Compound; Case; Functional; Remark; Segregation energy relative to a substitutional site in bulk Mo (negative = favorable segregation) [eV]
Re at the Σ11 (113) symmetric tilt grain boundary about [1-10] in bcc Mo; replacing the most tightly squeezed molybdenum atom, one solute atom for every 0.99 nm²; DFT (r2SCAN); this method missed its lab check; -0.47